orthorhombic Sb₂O₃ (space group Pmmn) | optB88-vdW | formation energy from the elements: -1.27 eV atom⁻¹; vs observed: Sb4O6 (senarmontite, Fd-3m): formation enthalpy -344.3 kcal/mol (298 K)